Simulation summary

Formula  Space group  Case  Theory  Remark  Result
pristine Ru(0001) slab  -  band of the W-C stretch of C bonded to O, two Ru and W (mixed with the W-C stretch of C bonded to O and W; one mode per cell) at the reacting site after the step W(CO)5* → W(CO)4* + CO* (earlier: W(CO)6 dissociates at its bond to CO), computational cell 1.0 nm² in area  DFT (PBEsol)  not checked against measurements; the product may have lower forms  IIR per cell (E ⊥ surface) 2.5 km/mol
interstitial H near the interface of nitrided SiO2 on Si0.75Ge0.25(110) strained to Si  -  distance to interface 2 = 5.1 Å, in a-SiO2, CN(O) = 1 at q = +1, CN(Si) = 1 at q = -1  HSE06 hybrid DFT  one site in one model; shallow levels aren't counted; its depth differs with its charge  equilibrium charge state with EF = E_VBM of Si0.75Ge0.25 1 e; lowest-energy charge state with the Fermi level at the Si0.75Ge0.25 CBM -1 e
clean (0001) surface of β-Si3N4  -  Si atom (bonded to H and 3 Cl, and to N of the surface) of intact adsorbed SiHCl3, at a coverage of 0.67/nm²  r²SCAN on r²SCAN+rVV10 geometries  the surface is metastable, as it has a lower form; at best metastable, as a reacted form is lower; less sure, as electrons probably drifted into a level that the hole pulls down  Bader atomic charge q(Si) in the core-hole final state, hole charge counted 2.05 e; ΔN_Bader of the adsorbate (core-hole state minus ground state, overestimates charge transfer) 0.57
Ir(111)-(2×2)-O (θ = 1/4, fcc sites)  -  surface Ir atom (bonded to 9 Ir, and to Br of the adsorbate; 1.2 Å below the adsorbate-free surface's top heavy atom; one of 2 alike) beside intact adsorbed SiBr4, at a coverage of 0.98/nm²  r²SCAN on r²SCAN+rVV10 geometries  at best metastable, as a reacted form is lower  ground-state q_Bader(Ir) 0.03 e; Bader atomic charge q(Ir) in the core-hole final state, hole charge counted -0.13 e
gallium(III) nitride  -  vacant Ga site paired with Mg incorporated on the Ga sublattice, net magnetization 2 μB (q = +2), 1 μB (q = +1)  DD-r²SCAN + one-dimensional multiphonon theory with HSE06 coupling  the same atoms are lower as another defect; from an extrapolated curve; such values missed their lab check badly, and real capture can be far faster  hole trapping cross-section at 300 K, direct multiphonon mechanism, trap charge +1 before capture 5.8e-18 cm²
AlN(0001) surface with 3/4 of the topmost Al atoms terminated by OH and the remaining 1/4 by H2O  -  surface O atom (bonded to H and Al; accepting an H bond from N, donating an H bond to O; level with the adsorbate-free surface's top heavy atom) beside reacted NH3 (turned into NH4 (with H from the slab, with no bond to the surface)), at a coverage of 1.00/nm²  HSE06 ΔSCF on r²SCAN+rVV10 geometries  its lab check passed, but had no case like this; the slab has an unscreened polarization field; the surface is metastable, as it has a lower form; the slab's own field lowers the top's lines by roughly 0.55 eV against the substrate's; other products may be lower  BE(O 1s) relative to E_vac of the surface prior to adsorption (single-line experimental calibration) 536.00 eV
molybdenum  Im-3m  Cl-S pair (Cl on Mo's site and S on Mo's site), 108 sites, pair separation 2.84 Å, site-to-site distance 2.73 Å, zero shared host neighbours  r2SCAN meta-GGA  -  change in total relaxation volume on association of the two defects 2.6 Å3; max. displacement of a matrix atom 0.09 Å; Bader charge on Cl -0.75 e; shortest chlorine-molybdenum distance 2.44 Å; offset Δr(Cl) from the lattice site 0.68 Å; Bader charge on S -1.03 e
pristine tungsten (110) substrate  -  surface W atom (bonded to 10 W, and to N of the adsorbate; 0.1 Å above the adsorbate-free surface's top heavy atom) beside intact adsorbed HNMe2, at a coverage of 0.88/nm²  r²SCAN ΔSCF on r²SCAN+rVV10 geometries  its lab check passed, but had no case like this  EB(W 4f7/2) (EF = 0, calibrated to one experimental line) 31.33 eV; ΔBE(W 4f7/2) vs. the substrate peak -0.06 eV; W 4f7/2 BE shift from the substrate line (initial-state part only) 0.11 eV; W 4f7/2 final-state shift vs. the substrate line -0.17 eV
amorphous InGaZnO_x (In/Ga/Zn molar ratio 1/4/1)  -  O atom (bonded to 2 Ga and 1 Zn at 1.79 to 1.97 Å), pristine, quenched model 6  HSE06 on r²SCAN geometries  such values missed their lab check; a learned potential made the glass; the sign means little, as η is near 1  ¹⁷O QCC (C_Q) -4.01 MHz
the reaction TaH2Cp2* → TaHCp2* + H* on N-terminated ε-TaN(10-11)  -  -  RPBE//rev-vdW-DF2  an adsorbate's ring lies on the surface, and has nearly left its metal  forward barrier Ea,fwd, referenced to the adsorbed reactant 0.24 eV
4H-silicon carbide  P6_3mc  vacant Si site paired with S incorporated on the C sublattice, 4H polytype, charge -1, spin 1/2, on the hexagonal site of C and the quasi-cubic site of Si, about C1 symmetry, nucleus: S with 3 Si at 2.16 to 2.18 Å, part of the defect, 3.02 Å from the atom with the most spin  PBEsol on HSE06 geometries  the isotropic part lacks core polarization  ³³S Fermi contact hyperfine coupling 0.38 MHz; ³³S anisotropic hf interaction constant b (A_parallel = a_iso + 2b) 1.28 MHz
CH2CNH adsorbed on Al/Cu-terminated η2-CuAl(001) (axes b < c < a)  -  -  rev-vdW-DF2  this method missed its lab check  adsorption energy (negative values indicate binding) -2.81 eV; formation energy relative to CH4(g), NH3(g) and H2(g) 1.49 eV